First-principles data

crystal, symmetry, case, functional, remark, result
tetragonal CaLaPd5As2, "P4/mmm, #123", "neutral missing palladium atom (VPd) (12-fold site), 36-atom supercell", PBEsol, -, density of states within about 0.4 eV of the Fermi level 0.371 states/eV per atom
CuInSi2O6, R3, "Cd substituting for Cu, 1 in 4", r2SCAN, -, lattice constant a 4.814 Å; lattice constant c 15.06 Å; mean distance from the doped site to its 3 nearest neighbours 2.170 Å; change in volume per atom 3.047 %
orthorhombic In4Te3S, "Fmm2, #42", -, PBEsol, -, volume 29 Å³/atom
orthorhombic Ba4Zn3Ge, "Pmm2, #25", "neutral missing zinc atom (VZn) (site 1 of 3), relative to the pure elements, supercell of 32 atoms", MACE-MPA-0 (machine-learned potential), doubtful: it relaxed to a cell whose proportions differ from the given one's by over 8%, formation energy 0.6 eV
SrSbAsO6, P312, "neutral H interstitial, 27-atom cell", HSE06, -, computed widest gap near the Fermi level 2.890 eV; computed gap between filled and empty levels 1.426 eV; net spin moment of the cell 1 μB; largest spin moment on one atom 0.192 μB
trigonal UV2O6 (11-20) surface, "P-31m, #162", film 9.9 angstroms in thickness, r2SCAN, -, largest spin moment on one atom 1.236 μB
tetragonal CaMnSb2, "P4/nmm, #129", -, rev-vdW-DF2, not the ground state, density of states within about 0.2 eV of the Fermi level 0.664 states/eV per atom; spin polarisation near the Fermi level -7.21 %; largest spin moment on one atom 2.973 μB
TiCuAl5, R3m, "Zr substituting for Ti, 1 in 4", PBEsol, -, substitution energy 0.1 eV
monoclinic V5SeS3, "Cm, #8", -, MACE-MPA-0 (machine-learned potential), -, highest zone-centre vibration of the computed cell 291.3 cm⁻¹; energy of mixing from V5Se4 and V5S4 in the I4/m structure 7.891 meV/atom
orthorhombic WIrCo2 (001) surface, "Cmcm, #63", film 8.3 angstroms in thickness, HSE06, -, density of states within about 0.2 eV of the Fermi level 0.359 states/eV per atom; spin polarisation near the Fermi level 30.35 %; largest spin moment on one atom 1.978 μB
trigonal Au3Bi5Sb (10-10) surface, "P31m, #157", film 11.7 angstroms in thickness, PBEsol, -, density of states within about 0.2 eV of the Fermi level 0.516 states/eV per atom
tetragonal AgAlGeO4, "I-4, #82", "zinc replacing aluminum (ZnAl), 1 out of 5", PBEsol, -, net spin moment of the cell 1 μB; largest spin moment on one atom 0.109 μB